Computed values

PBEsol run on Cd5B3O9Cl [Cm, monoclinic], neutral Cd vacancy (V_Cd) (next to 2 Cl and 4 O), periodic cell with 36 atoms finished: average outward breathing displacement of the defect's nearest neighbours = 0.095 Å, largest displacement magnitude among host-lattice atoms = 0.548 Å
HSE12s run on CaAg2GeS4 [I222] finished: theoretical band gap = 1.4 eV
SCAN+rVV10 run on ZrBrCl, neutral Cl-on-Br antisite in a sheet, 36-atom cell (remark: doubtful) finished: ionization potential (IP) = 4.2 eV
PBEsol run on MgPtSn(10-10) slab [P-62m, hexagonal], slab thickness = 17.2 Å finished: theoretical band gap = 0.0 eV
PET-MAD-S 1.6 (machine-learned potential) run on Sn6S2SeTe3 [C2/m, monoclinic], Br replacing Te (Br_Te) (site 2 of 2), site fraction 1/9 (remark: doubtful: the cells may differ in a second way, such as a distortion that only some of them made, so their differences needn't come from the stated change) finished: substitution energy = -0.8 eV
vdW-DF-C09 run on Zr2TaNbTe8 [P-3m1, trigonal], Sb replacing Te (Sb_Te) (site 1 of 4), site fraction 1/24 finished: mean density of states in a window of roughly ±0.4 eV centred on E_F = 0.519 states/eV per atom
r2SCAN run on Rb4HfTe4 [I-42m, tetragonal] finished: effective mass of electrons = 0.96 m_0
HSEsol run on Zr4NbZn5 [P4/mmm, tetragonal] finished: mean density of states in a window of roughly ±0.2 eV centred on E_F = 0.333 states/eV per atom
HSEsol+SOC run on pilsenite (Bi4Te3) [R-3m], Lu substituting for Bi (3-fold site), 1 in 16 finished: theoretical electronic gap between occupied and empty levels = 0.000 eV
PBEsol+DMFT run on Rb2Mn3O4 [P-1, triclinic] (remark: not the ground state) finished: largest long-lived d-shell local moment in the paramagnetic state = 4.814 μ_B, maximum equal-time d-shell moment = 4.833 μ_B
HSE12 run on ordered Sc0.75In0.25N [Pmmn, orthorhombic] finished: theoretical band gap = 2.0 eV
DD-PBE0 run on InSiTe3 [P-31m, trigonal], Ru replacing In (Ru_In), site fraction 1/6 (remark: doubtful: the step to a band edge, which was taken from another method's bands, may not hold here) finished: theoretical largest E_g near the Fermi energy = 0.347 eV
PBEsol run on RhCoNi2Ag2 [P1] finished: volume per atom = 13 Å^3/atom
PBEsol run on Pd7Cu4In [P-1] finished: volume per atom = 14 Å^3/atom
CAM-B3LYP run on Sr3Mn2O7 [I4/mmm, tetragonal] (remark: not the ground state) finished: theoretical largest E_g near the Fermi energy = 3.829 eV, theoretical electronic gap between occupied and empty levels = 3.829 eV, largest on-site spin moment = 2.784 μ_B
SCAN+rVV10 run on HfZr3N [Pm-3m, cubic], neutral Hf vacancy (V_Hf), 40-atom simulation cell, with respect to the elemental phases (remark: doubtful: it includes the strain energy of another functional's geometry) finished: ΔE_f = 2.3 eV
HSE06 run on SrAl2Te4, (100) film, about 12 Å thick (on the ordered crystal's own axes), with S for the outermost Te finished: electron affinity (EA) = 3.0 eV
PBEsol run on La2Pd6Al(10-10) slab [P-3m1, trigonal], slab thickness = 5.0 Å finished: E_surf = 1.3 J/m^2
r2SCAN run on Nb2Pt3 [C2/m, monoclinic], Ag replacing Pt (Ag_Pt) (next to 8 Nb and 4 Pt), site fraction 1/21 finished: unit-cell parameter a = 4.896 Å, unit cell dimension b = 14.32 Å, unit-cell edge length c = 2.805 Å, avg. dopant–NN distance (12 neighbors) = 2.890 Å, change in cell volume per atom = 0.454 %
BEEF-vdW run on Nb2CrFe3 [P63/mmc], (10-10) surface, 12.5 Å film (remark: doubtful) finished: net spin moment = 0.5 Bohr magnetons per atom
PET-OMat-S (machine-learned potential) run on V2AlN [R-3m] finished: C44 = 33.41 GPa, ν_VRH = 0.328
r2SCAN+rVV10 run on cubic spinel CuCr2O4, neutral Cu-on-Cr antisite (Cu_Cr), periodic cell with 28 atoms (remark: doubtful) finished: mean density of states in a window of roughly ±0.4 eV centred on E_F = 0.461 states/eV per atom, electron spin polarization in an energy window around E_F = 99.17 %, total magnetization of the cell = 15 μ_B, largest on-site spin moment = 2.438 μ_B
PBEsol run on LiCuZnHfS4 [P222, orthorhombic] finished: aggregate compressional wave velocity V_P = 4.291 km s⁻¹, aggregate shear-wave velocity V_S = 1.911 km s⁻¹, Θ_D (elastic) = 236.9 K
PBEsol run on AsS2, neutral S vacancy (next to 2 As) in a sheet, 30-atom cell, S-rich finished: ΔE_f = 1.0 eV
PBEsol run on MnNiZn3Cd3 [Amm2, orthorhombic] finished: mean density of states in a window of roughly ±0.4 eV centred on E_F = 0.420 states/eV per atom, electron spin polarization in an energy window around E_F = -18.49 %, largest on-site spin moment = 3.327 μ_B, energy of mixing ΔE_mix (reference states: MnNiZn6 and MnNiCd6, both in space group P4/mmm) = 68.82 meV atom⁻¹
HSE12s run on MgNi2In4(10-11) slab [R-3m, rhombohedral], slab thickness = 3.7 Å finished: E_vac − E_F = 4.0 eV
r2SCAN+SOC run on Pt3AuSb8 [R-3], (0001) surface, 3.8 Å film (remark: doubtful) finished: mean density of states in a window of roughly ±0.2 eV centred on E_F = 0.422 states/eV per atom
r2SCAN run on ZrTaCo4 [F-43m, cubic], Al replacing Co (Al_Co), site fraction 1/16 finished: unit-cell parameter a = 6.865 Å, avg. dopant–NN distance (6 neighbors) = 2.451 Å, change in cell volume per atom = 0.936 %
r2SCAN run on Ga2SiO5 [Cmcm, orthorhombic] finished: total (electronic + ionic) dielectric constant = 28
r2SCAN run on monoclinic NaOH finished: unit-cell parameter a = 3.375 Å, unit cell dimension b = 3.366 Å, unit-cell edge length c = 5.653 Å
BEEF-vdW run on HfPdZn4 [P4/mmm], neutral Pd-on-Zn antisite (8-fold site), 24-atom cell finished: mean density of states in a window of roughly ±0.4 eV centred on E_F = 0.467 states/eV per atom
PBEsol run on BaSn3O4 [P-62c, hexagonal], Au replacing Sn (Au_Sn), site fraction 1/12 finished: theoretical largest E_g near the Fermi energy = 1.440 eV, theoretical electronic gap between occupied and empty levels = 0.000 eV